Calculated properties

formula  space group  case  theory  remark  result
PdCu5  Cmmm, No. 65  -  r²SCAN  -  density of states within about 0.4 eV of the Fermi level 0.300 states/eV per atom
La2AuGa7  P-4m2  -  GGA-PBEsol  -  density of states within about 0.4 eV of the Fermi level 0.303 states/eV per atom
Ag2V3S6Te  P-62m  N substituting for S (4-fold site), 5.56% N  AM05  -  density of states within about 0.4 eV of the Fermi level 0.420 states/eV per atom
Ta2W3S10  P1, No. 1  -  optB86b-vdW  -  density of states within about 0.4 eV of the Fermi level 0.335 states/eV per atom
cubic BaNbO3  -  Ta replacing Nb (TaNb), 1 of 8 replaced  v2-sregTM  doubtful: the k-mesh, or the interpolation on it, may be too coarse  density of states within about 0.4 eV of the Fermi level 0.287 states/eV per atom
Zr2Pd2Cu2GaAl  P-4m2, No. 115  neutral Pd-on-Ga antisite (PdGa), 32-atom supercell  BEEF-vdW  -  density of states within about 0.4 eV of the Fermi level 0.505 states/eV per atom
Zr4N  Pm-3m, No. 221  C replacing N (CN), 1 of 8 replaced  r²SCAN  -  density of states within about 0.4 eV of the Fermi level 0.823 states/eV per atom
Mg4IrPtAl2  P-6m2, No. 187  Ca replacing Mg (CaMg) (next to 3 Al, 3 Ir, 4 Mg and 1 Pt), 1 of 16 replaced  HISS  -  density of states within about 0.4 eV of the Fermi level 0.354 states/eV per atom
PtAgBi2  P-3m1, No. 164  Sb replacing Bi (SbBi), 1 of 18 replaced  GAM  -  density of states within about 0.4 eV of the Fermi level 0.359 states/eV per atom
Ba2AgGa4Ge3  P-4m2  -  r2SCAN+D3(BJ)-ATM  -  density of states within about 0.4 eV of the Fermi level 0.321 states/eV per atom
Hf₃Zr₃AlBi₂  P6̄2m  neutral Al antisite on the Bi site, periodic cell with 27 atoms  HSE  -  density of states within about 0.4 eV of the Fermi level 0.413 states/eV per atom
NiAu4Ag  P4/mmm, No. 123  neutral Au monovacancy (VAu) (next to 4 Ag and 8 Au), 24-atom supercell  r²SCAN  -  density of states within about 0.4 eV of the Fermi level 0.719 states/eV per atom
Mg2AuGa2  C2/m  -  TM  -  density of states within about 0.4 eV of the Fermi level 0.311 states/eV per atom
VPd3  Pm-3m, No. 221  Zr replacing vanadium (Zr_{V}), 1 of 8 replaced  HSE  not the ground state; doubtful: the run may have ended in a false, metastable or unconverged electronic or spin state  density of states within about 0.4 eV of the Fermi level 0.452 states/eV per atom; spin polarisation near the Fermi level 46.35 %; net spin moment of the cell 12.01 μB; largest spin moment on one atom 2.036 μB
HfTa5Mo6  Immm, No. 71  neutral Ta monovacancy (VTa) (site 3 of 3), 24-atom supercell  HSE  -  density of states within about 0.4 eV of the Fermi level 0.809 states/eV per atom
PdCuAu3  Cm, No. 8  -  r²SCAN  -  density of states within about 0.4 eV of the Fermi level 0.309 states/eV per atom
Ti3HfCN3  Amm2  Zr substituting for Ti (next to 1 C and 5 N), 8.33% Zr  HSE  -  density of states within about 0.4 eV of the Fermi level 0.279 states/eV per atom
SnGe4Si  Pm  -  rev-vdW-DF2  -  density of states within about 0.4 eV of the Fermi level 0.069 states/eV per atom
Sr2Pt4AlGe3  P-4m2  In substituting for Ge (4-fold site), 1 in 12  r²SCAN  -  density of states within about 0.4 eV of the Fermi level 0.508 states/eV per atom
4H(a)-TaSe2  -  Sr replacing Ta (SrTa) (site 3 of 3), 1 of 16 replaced  HSE06+D3(BJ)  -  density of states within about 0.4 eV of the Fermi level 0.456 states/eV per atom
TiCuAl  Amm2, No. 38  Li replacing Cu (LiCu) (site 2 of 3), 1 of 12 replaced  r²SCAN  -  density of states within about 0.4 eV of the Fermi level 0.513 states/eV per atom; spin polarisation near the Fermi level -1.56 %; net spin moment of the cell 15.92 μB; largest spin moment on one atom 1.204 μB
Zr2FeAl3  R-3m, No. 166  -  r²SCAN  -  density of states within about 0.4 eV of the Fermi level 0.711 states/eV per atom; spin polarisation near the Fermi level 6.87 %; largest spin moment on one atom 2.637 μB
NbAu2  I4/mmm  neutral Nb-on-Au antisite, 27-atom cell  HISS  -  density of states within about 0.4 eV of the Fermi level 0.509 states/eV per atom
TiPt2S2Se4  P-3m1, No. 164  neutral Se monovacancy (VSe) (site 2 of 2), 36-atom supercell  rVV10  -  density of states within about 0.4 eV of the Fermi level 0.467 states/eV per atom